transition-state theory on r2SCAN+rVV10 gives the reaction C6H6N* + H2O → aniline + OH* at a full inhibitor layer of aniline (bound by aniline → C6H6N* + ½ H2; 2.0 per nm²) on pristine Co(0001) (supercell area 1.47 nm², p_gas = 10 Pa) (remark: this method missed its lab check on layers' densities and losses; an unconfirmed saddle; the reference surface isn't in its lowest form; the saddle covers only part of the step; the top comes before the co-reactant splits; with estimated vibrations) a lg(k_rev/s⁻¹), T = 250 °C of 9.9 and a log10 of the probability of reaction per gas-surface collision at 250 °C of -2.2. transition-state theory on optB88-vdW//r2SCAN+rVV10 predicts that the reaction N-H* + MoO2Br2 → N-MoO2Br* + HBr at a full inhibitor layer of acetylacetone (enol) (bound by Hacac + NH2* → C5H7O2* + NH3; 3.4 per nm²) on amorphous Si3N4 with 4.3 NH2 and 4.3 NH per nm² (1.16 nm² cell, gas at 10 Pa) (remark: not checked against measurements; a higher saddle may lie on the way; an unconfirmed saddle; its edge-sharing tetrahedra may be unusually reactive; one patch of a glass that a learned potential made; other bonds change too; the slab has a lower form; with estimated vibrations) has a lg(k_rev/s⁻¹), T = 400 °C of 4.7. transition-state theory on rev-vdW-DF2//r2SCAN+rVV10 gives the reaction Mo(NtBu)2(NMe2)2 → Mo(NtBu)2(NMe2)* + NMe2* (Mo(NtBu)2(NMe2)2 = bis(tert-butylimido)bis(dimethylamido)molybdenum) at a full inhibitor layer of 3-hexyne (bound by hexyne → C6H9* + ½ H2; 2.8 per nm²), less one molecule per cell, on clean TiN(100) (supercell area 1.78 nm², p_gas = 10 Pa) (remark: not checked against measurements; a product has no bond to the surface, and might desorb; from a constrained structure, not a true saddle; with estimated vibrations) a lg(k_rev/s⁻¹), T = 250 °C of 4.5. transition-state theory on rev-vdW-DF2//r2SCAN+rVV10 predicts that the reaction Hf(NEtMe)4 → Hf(NEtMe)3* + NEtMe* (Hf(NEtMe)4 = tetrakis(ethylmethylamido)hafnium) on bare a-HfO2 (supercell area 1.19 nm², p_gas = 10 Pa) (remark: this method missed its lab check on sticking probabilities; crowded by its periodic images; one patch of a glass that a learned potential made) has a lg(k_rev/s⁻¹), T = 250 °C of 1.5 and a log10 of the probability of reaction per gas-surface collision at 250 °C of 0.0. transition-state theory on r2SCAN+rVV10 predicts that the reaction RuO4 → RuO3* + O* at a full inhibitor layer of pyridine (bound by pyridine → pyridine*; 2.5 per nm²) on pristine Ru(0001) (supercell area 1.57 nm², p_gas = 10 Pa) (remark: not checked against measurements; an unconfirmed saddle; other bonds change too; with estimated vibrations) has a lg(k_rev/s⁻¹), T = 250 °C of 11.2 and a log10 of the probability of reaction per gas-surface collision at 250 °C of 0.0. transition-state theory on r2SCAN+rVV10 gives the reaction O-H* + GaCl3 → O-GaCl2* + HCl on amorphous Al2O3 with 7.2 OH/nm² (supercell area 1.11 nm², p_gas = 10 Pa) (remark: this method missed its lab check on sticking probabilities; one patch of a glass that a learned potential made; other bonds change too; the saddle covers only part of the step; the slab has a lower form; with estimated vibrations) a lg(k_rev/s⁻¹), T = 250 °C of 10.3 and a log10 of the probability of reaction per gas-surface collision at 250 °C of 0.0. transition-state theory on rev-vdW-DF2//r2SCAN+rVV10 predicts that the reaction HfCp(NMe2)3 → C11H22HfN3* + H* (by C-H scission; HfCp(NMe2)3 = (cyclopentadienyl)tris(dimethylamido)hafnium) at a full inhibitor layer of benzenethiol (bound by PhSH → C6H5* + S* + ½ H2; 2.0 per nm²) on pristine W(110) (supercell area 1.48 nm², p_gas = 10 Pa) (remark: not checked against measurements; a product has no bond to the surface, and might desorb; with estimated vibrations) has a lg(k_rev/s⁻¹), T = 250 °C of 9.9. transition-state theory on r2SCAN+rVV10 gives the reaction C5H13O2Si* + H2O → C5H14O2Si + OH* at a full inhibitor layer of trimethoxy(propyl)silane (bound by Si(nPr)(OMe)3 → SiC5H13O2* + CH2O* + ½ H2; 2.0 per nm²) on bare Mo(110) (1.54 nm² cell, gas at 10 Pa) (remark: this method missed its lab check on layers' densities and losses; other bonds change too; the saddle may be that of another motion) a lg(k_rev/s⁻¹), T = 250 °C of 6.5. transition-state theory on rev-vdW-DF2//r2SCAN+rVV10 predicts that the reaction O-H* + Ti(NMe2)4 → O-Ti(NMe2)3* + HNMe2 (Ti(NMe2)4 = tetrakis(dimethylamido)titanium) at a full inhibitor layer of aniline (bound by aniline + OH* → C6H6N* + H2O; 2.7 per nm²) on amorphous TiO2 with 4.1 OH/nm² (supercell area 1.46 nm², p_gas = 10 Pa) (remark: not checked against measurements; a surface atom is drawn up, over an unknown barrier; one patch of a glass that a learned potential made; the top may be a constrained point on the way into the layer; with estimated vibrations) has a lg(k_rev/s⁻¹), T = 250 °C of 4.7. transition-state theory on HSE06-D3(BJ)//r2SCAN+rVV10 predicts that the reaction OH* + imidazole → N2C3H3* + H2O on amorphous SiO2 with 4.1 OH/nm² (supercell area 1.45 nm², p_gas = 10 Pa) (remark: r2SCAN+rVV10 missed its lab check on sticking probabilities; one patch of a glass that a learned potential made; the reference surface relaxed to a lower form; the slab has a lower form) has a lg(k_rev/s⁻¹), T = 250 °C of 8.7 and a log10 of the probability of reaction per gas-surface collision at 250 °C of -13.6. transition-state theory on r2SCAN+rVV10 predicts that the reaction HfCl4 → HfCl3* + Cl* on bare C54-TiSi2(001) (1.57 nm² cell, gas at 10 Pa) (remark: this method missed its lab check on sticking probabilities; an unconfirmed saddle; other bonds change too; the product is barely a minimum; the saddle may be that of another motion; the slab has a lower form; with estimated vibrations) has a lg(k_rev/s⁻¹), T = 250 °C of 12.6.